We ran r²SCAN on PbSnSSe in Cm and found that its me* is 0.15 m0.
We ran GGA-PBEsol on InSiO3 in P-31m and found that its me* is 0.34 m0.
We ran GLLB-SC on TlAsS2 in P-1 and found that its me* is 0.36 m0.
When Sr8BiSb3O2 in Amm2 is calculated with PBEsol+D3(BJ), the me* is 0.20 m0.
We ran SCAN on AlB2P2As in I-4m2 (remark: doubtful) and found that its me* is 0.40 m0.
When ordered In0.8Al0.2N in Cm is calculated with r²SCAN, the me* is 0.07 m0.
We ran MS2 on ordered PbS0.75Se0.25 in P2_1/m (remark: doubtful) and found that its me* is 0.15 m0.
When a 2D form of ordered WS1.5Te0.5 in P2/m (1 ML) is calculated with HSE06+D3, the me* is 0.43 m0.